Simulation summary

When the (H_i + N_O) complex in orthorhombic hafnium(IV) oxide [Pca2_1] (charge -1, spin 1/2, on the O site with 3 Hf at a mean 2.10 Å, about C1 symmetry, nucleus: Hf with 7 O at 2.06 to 2.22 Å, 3.54 Å from the atom with the most spin) is calculated with hybrid DFT (HSE06) (remark: this charge is never the stable one; the electron may be partly the host's own), the integrated spin magnetization in the atom's Voronoi volume is 0.022 electrons, the site-projected net spin of s character (PAW sphere) is 0.001 electrons and the N_d↑ − N_d↓ in the atom's PAW sphere is 0.021 electrons.

When the band of the Si-O stretch of OH bonded to Hf and Si (mixed with the motion of the slab's own bonds; bend of OH bonded to Si; 2 modes per cell) at the reacting site after the step O-HfCl3* + N2H4 → O-HfCl2(NHNH2)* + HCl (earlier: HfCl4 binds at O-H and loses Cl as HCl) on α-cristobalite SiO2(101) slab bearing 4.9 single silanols (≡Si-OH) per square nanometer of surface (cell area 1.6 nm²) is calculated with DFT (PBEsol) (remark: such values missed their lab check in r2SCAN+rVV10; another conformer than in r2SCAN+rVV10; the product may have lower forms; less sure, as it couples to atoms that were held), the ω_harm (intensity-weighted mean) is 804 cm-1.

We ran DFT (r2SCAN) on As on Ga's site near the interface of Al2O3 on cation-terminated In0.5Ga0.5As(001) (0.6 Å into the In0.5Ga0.5As from interface 1, the upper cation-terminated (001) face of In0.5Ga0.5As against Al2O3) (remark: one site in one model; one charge is only metastable; the same calculation in HSE06 missed its lab check) and found that its +2/+1 CTL relative to the In0.5Ga0.5As VBM is 0.21 eV, its +1/0 CTL relative to the In0.5Ga0.5As VBM is -0.01 eV and its 0/-1 CTL relative to the In0.5Ga0.5As VBM is 1.39 eV.

We ran r2SCAN on HSE06 geometries on the (Sc_Zr + Nb_Zr) complex in baddeleyite (zirconium(IV) oxide) (charge +1, spin 1/2, about C1 symmetry, nucleus: O with 3 Zr at 2.04 to 2.18 Å, 2.87 Å from the atom with the most spin) (remark: a lower, rearranged state exists) and found that its C_Q(¹⁷O) is -1.07 MHz and its integrated spin magnetization in the atom's Voronoi volume is 0.044 electrons.

When an O atom (bonded to 2 In and 1 Zn; 3.93 Å from the defect) at an O vacancy with one H 2.2 Å away (charge -1; as H on metal; the missing O was bonded to 2 In and 1 Ga; the metals nearest to the vacant site are In at 1.4 Å, In at 1.9 Å, Ga at 2.9 Å, Zn at 3.0 Å and Ga at 3.1 Å) in reduced-density amorphous InGaZnO4 (ρ = 5.53 g cm⁻³) is calculated with DFT (r2SCAN) (remark: not checked against measurements; a learned potential made the glass; it may ionize in a larger cell; metals trap two of the electrons, and in HSE06 such forms are almost never as stable as charge +1; without the cell's charged background, about 0.2 eV higher per unit of positive charge; with the core hole its sign may differ), the initial-state chemical shift of the O 1s binding energy from its mean in the defect-free film is -0.35 eV and the initial-state oxygen 1s core-electron binding energy minus that of the same atom without the defect is -0.09 eV.

When the (Sc_Al + O_N) complex in wurtzite aluminium nitride (charge 0, spin 1/2, about C1 symmetry, nucleus: Al with 4 N at 1.87 to 1.90 Å, 5.28 Å from the atom with the most spin) is calculated with hybrid DFT (HSE06) (remark: the isotropic part lacks core polarization), the smallest-magnitude principal component of A(²⁷Al) is 27.9 MHz, the intermediate-magnitude principal value of the ²⁷Al hyperfine tensor is 28.2 MHz and the largest-magnitude principal component of A(²⁷Al) is 32.4 MHz.

We ran r2SCAN with semicore states on a Ga atom (bonded to 4 O at 1.82 to 1.91 Å) (the lower in coupling of 2 such) in amorphous Ga-Zn oxide (Ga:Zn = 2:1) (defect-free, quenched sample 8) (remark: such values missed their lab check; a learned potential made the glass) and found that its ⁷¹Ga quadrupole coupling constant (C_Q) is 16.5 MHz.

We ran r2SCAN on HSE06 geometries on the (Ca_Al + C_Al) complex in α-aluminum(III) oxide [R-3c] (charge -1, spin 1/2, about C1 symmetry, nucleus: O with 1 C at 1.34 Å, 2 Al at 1.89 to 2.10 Å and 1 Ca at 2.11 Å, 1.34 Å from the atom with the most spin) and found that its C_Q(¹⁷O) is -8.82 MHz and its integrated spin magnetization in the atom's Voronoi volume is 0.067 electrons.

We ran LDA on r2SCAN+rVV10 geometries on a free-standing (010) slab of polar orthorhombic (Pca21) ZrO2 with 6 cation layers (clean 2×1 slab, polar direction c, 1 V_O and 2 substitutional Gd on Zr sites per 54 Å² cell, dopants in cation layer 2 (surface = 1)) (remark: the same calculation in r2SCAN+rVV10 missed its lab check; the doped film is only metastable; the doped film is only metastable with the dopants in the middle; includes a rearrangement of a face with the dopants in the middle) and found that its dopant segregation energy ΔE_seg from the slab centre (negative when favoured) is 0.233 eV per Gd.

We ran DD-PBE0 on an O vacancy in amorphous In-Sb oxide (In:Sb = 5:1) (mean over sites) (remark: a learned potential made the glass; leaves out levels buried in the valence band, so may be too shallow; some of its traps are shallow in r2SCAN, and may ionise in a larger cell) and found that its position of the filled Kohn-Sham defect state relative to the CBM, q = 0 is -1.59 eV.

We ran G0W0@ωB97X-D3(BJ)//ωB97X-D3(BJ) on gaseous Ni(CO)2(PMe3) (name: dicarbonyl(trimethylphosphine)nickel) (remark: not checked against measurements) and found that its binding energy of the occupied level numbered 1 from the HOMO, degenerate sets counted once is 7.3 eV, its binding energy of the occupied level numbered 2 from the HOMO, degenerate sets counted once is 7.3 eV, its binding energy of the occupied level numbered 3 from the HOMO, degenerate sets counted once is 7.3 eV, its binding energy of the occupied level numbered 4 from the HOMO, degenerate sets counted once is 7.5 eV, its binding energy of the occupied level numbered 5 from the HOMO, degenerate sets counted once is 7.8 eV and its binding energy of the occupied level numbered 6 from the HOMO, degenerate sets counted once is 10.3 eV.

We ran rev-vdW-DF2 on SiH2Cl on Si-terminated NbSi2(10-12) with 13.7 preadsorbed Si atoms per nm² (surface cell area 1.53 nm²) (remark: this method missed its lab check on clean surfaces; the surface itself rearranges; the layer has a lower arrangement that the search missed) and found that its ΔE_form with SiH4, HCl and H2 gases as the energy reference is -1.56 eV and its change in E_ads with respect to the pristine surface (positive = less strongly bound) is 0.23 eV.

We ran DFT (r2SCAN) on Pt_Si in beta-trisilicon tetranitride [P6_3/m] (in the q = -2 charge state) (remark: such values missed their lab check; the ground state's spin is unsure) and found that its N 1s binding energy shift relative to defect-free bulk in the initial-state approximation (single atom 1.9 Å from the defect centre) is -1.42 eV, its initial-state ΔE_B(N 1s), defective minus perfect crystal, for a single atom 2.0 Å from the defect centre (lower signed value of 2 site types there) is -1.60 eV, its N 1s BE shift vs. defect-free bulk in the initial-state approximation (single atom 2.0 Å from the defect centre, higher-valued of 2 environments at this distance) is -1.09 eV, its N 1s binding energy shift relative to defect-free bulk in the initial-state approximation (single atom 2.3 Å from the defect centre) is -2.80 eV, its N 1s binding energy shift relative to defect-free bulk in the initial-state approximation (single atom 3.0 Å from the defect centre) is -1.09 eV and its N 1s binding energy shift relative to defect-free bulk in the initial-state approximation (single atom 3.1 Å from the defect centre) is -0.96 eV.

When interstitial H (charge +1; 1.9 Å into the 4H-SiC from the interface; nearest its centre are H at 0.0 Å, N at 1.0 Å and Si at 2.0 Å) in a stack of nitrided SiO2 on the (11-20) face of 4H-SiC is calculated with PBEsol on HSE06 geometries (remark: atoms' shifts narrowly missed their lab check; one small model of the interface), the defect-induced N 1s BE shift in the initial-state approximation (one atom, 1.0 Å from the defect center) is 2.13 eV, the defect-induced initial-state Si 2p binding-energy shift for one atom 2.0 Å from the defect center (3rd highest value among 3 site types at that distance) is 0.95 eV, the defect-induced Si 2p XPS binding energy shift in the initial-state approximation for an atom located 2.0 Å from the center of the defect, ranked 2nd of the 3 types there in descending order of value is 1.03 eV, the defect-induced chemical shift of the silicon 2p binding energy (initial state, one atom, highest value among 3 environments at 2.0 Å from the defect centre) is 1.09 eV, the defect-induced C 1s BE shift in the initial-state approximation (one atom, 2.0 Å from the defect center) is 0.71 eV and the defect-induced initial-state C 1s binding-energy shift averaged over 2 atoms 2.1 Å from the defect center is 0.73 eV.

When the (W_Mo + O_S) complex in molybdenite (moly disulfide) [P6_3/mmc] (polytype 2H, measured unit-cell dimensions, charge q = 0) is calculated with DFT (r2SCAN) (remark: such values missed their lab check, which had only other elements), the average change in sulfur 2p binding energy from its perfect-crystal value for 2 atoms 3.9 Å from the defect center (initial-state approximation) is 0.06 eV, the Mo 3d binding energy shift relative to defect-free bulk in the initial-state approximation (single atom 4.0 Å from the defect centre) is 0.00 eV, the average change in sulfur 2p binding energy from its perfect-crystal value for 2 atoms 4.0 Å from the defect center (initial-state approximation) is -0.03 eV and the average change in sulfur 2p binding energy from its perfect-crystal value for 2 atoms 4.5 Å from the defect center (initial-state approximation) is 0.05 eV.

When a free-standing [2-1-10] NW (diameter 0.65 nm) of hexagonal vanadium disilicide [P6_222] (12 atoms per unit cell, composition V4Si8, T = 300 K, transport along the wire axis) is calculated with DFT (r2SCAN) (remark: not checked against measurements; partly reconstructed from the ideal cut; magnetic here, unlike the bulk, perhaps spuriously; functionals differ widely on its moments; another spin state competes), the ballistic quantum conductance at ΔE_F = -0.2 eV is 1.12 G₀, the ballistic quantum conductance at ΔE_F = -0.1 eV is 1.29 G₀, the ballistic quantum conductance at ΔE_F = +0.1 eV is 1.51 G₀ and the ballistic quantum conductance at ΔE_F = +0.2 eV is 0.977 G₀.

When the (V_Zn + Cu_Zn) complex in wurtzite zinc monoxide (spin magnetic moments of 2 and 1 μB in charge states -1 and -2, respectively, metastable in charge state -1) is calculated with DD-r2SCAN (remark: such values missed their lab check), the vertical PL energy, conduction band electron captured by the defect at q = -1 is 1.00 eV, the vertical absorption energy for exciting an electron from the defect at charge -2 to the conduction band is 2.50 eV, the vertical luminescence energy for valence-band hole capture, initial defect charge -2 is 0.85 eV and the optical ionization energy (vertical) for hole detrapping from charge -1 is 2.35 eV.

When Ru(C2H5)Cp(CO)2 adsorbed on Ru(10-15) precovered with 4.1 C2H5 per nm² (surface cell area 1.69 nm²) is calculated with optB88-vdW//rev-vdW-DF2 (remark: the same calculation in rev-vdW-DF2 missed its lab check on clean surfaces; it binds differently on the clean surface), the change in E_ads with respect to the pristine surface (positive = less strongly bound) is 1.42 eV.

We ran HISS on defect complex of an oxygen vacancy and an added nitrogen atom near the a-SiO2/a-InGaZnO4 heterointerface (in the amorphous InGaZnO4, 6.4 Å away from interface 1) (remark: one site in one model; a nearby site is lower; a lower state of another sort isn't counted; a lower structure may be missing; the defect moves or rebonds away from this site; includes a wider rearrangement of the stack; an unsure charge correction; not checked against measurements) and found that its ΔE of the passivation reaction with N2 molecules as reference, E_F = midgap of a-InGaZnO4 (ΔE < 0 exothermic) is -1.17 eV and its reaction energy for passivating the defect with NH3 and liberating 3/2 H2, Fermi level at the middle of the amorphous InGaZnO4 band gap (exothermic negative) is 0.05 eV.

We ran RPBE + harmonic transition-state theory on rescaled rev-vdW-DF2 geometries and vibrations on outward H diffusion at Mo(100) (absorbed H (up to 2.15 Å deep) to adsorbed, each in its lowest-energy site, 1.3 atoms/nm², over-barrier hopping only) (remark: the same calculation in rev-vdW-DF2 missed its lab check; rough, as the saddle is mainly a motion of other atoms) and found that its lg(k/s⁻¹) at 200 °C is 12.6, its lg(k/s⁻¹) at 300 °C is 12.7 and its lg(k/s⁻¹) at 400 °C is 12.8.

When a Ga atom (bonded to 1 O at 1.89 Å and 3 N at 1.94 to 1.96 Å; 2.6 Å from the defect's centre; 0.9 Å into the GaN from the interface at the Ga face (0001) of GaN) at interstitial H (charge -1; 2.7 Å into the GaN from the interface at the Ga face (0001) of GaN) in a stack of Al2O3/GaN(0001) stack is calculated with HSE06 ΔSCF (remark: atoms' shifts narrowly missed their lab check; one small model of the interface; the glass has partly ordered), the Ga 2p core-level shift relative to the mean binding energy inside defect-free GaN is -0.15 eV.

When the transition state of the gas-phase ligand metathesis of ReF6 with TiCl4 yielding ReClF5 and TiCl3F (doublet manifold, reaction step 2 of 2) is calculated with ωB97X-D3(BJ), the rhenium–fluorine distance for the bond that the reaction cleaves is 2.16 Å, the Mayer bond order of the reaction's scissile Re–F bond is 0.34, the titanium–chlorine distance for the bond that the reaction cleaves is 2.55 Å, the Mayer bond order of the reaction's scissile Ti–Cl bond is 0.47, the r_Re–Cl (bond formed during the reaction) is 2.41 Å and the Mayer bond order (MBO) of the Re–Cl bond created during the reaction is 0.73.

When the reaction SiH3Cl* → SiH3* + Cl* on Si-terminated Mo3Si(110) precovered with 7.4 Br per nm² (1.35 nm² cell) is calculated with rev-vdW-DF2 (remark: this method missed its lab check on clean surfaces' barriers; the layer rearranges into a higher form than its reference, and a lower one may exist; it binds differently on the clean surface), the E_TS(covered) − E_TS(clean), both relative to the gas phase is 2.32 eV.

When the reaction SiCl3* + H* → SiCl2* + HCl(g) (elimination from an adsorbed fragment; the group's Cl leaves with the other site's H) at two neighbouring atoms of a step's edge (Si-SiCl3 and Si-H) on otherwise H-saturated Si(001)(2×1) containing SB steps without rebonding (4.73 nm² surface cell) is calculated with transition-state theory on HSE06-D3(BJ)//r2SCAN+rVV10 (remark: not checked against measurements; a lower path may exist), the log10[k(400 °C)/s⁻¹] is -9.3, the log10[k(600 °C)/s⁻¹] is -3.9, the log10[k(800 °C)/s⁻¹] is -0.5 and the log10[k(1000 °C)/s⁻¹] is 1.8.